At the PBE0@PBE level, beta-tridymite SiO2 in P63/mmc shows a theoretical electronic band gap of 7.84 eV. In experiments on SiO2 (amorphous, fused silica), the band gap is 9.0 eV (298 K).

According to DFT (PBE), orthorhombic MnS in Cmc2$_1$ ([100] axis strained by -2.25%, remaining dimensions unchanged) has a maximum local spin moment of 3.997 μ_B, a strain-induced change in total energy of 2.868 meV atom⁻¹ and a σ (uniaxial, tension positive) of -1.801 GPa. In the lab, unstrained MnS (α, Fm-3m) shows an ordered moment of 5 μB (for Mn, 4.2 K).

At the PBE0@PBE level, monoclinic YAl$_3$N$_4$ in Cm shows a theoretical electronic band gap of 4.28 eV.

According to LAK, SnPb in Fm-3m has a mean atomic volume of 34.7 A^3/atom.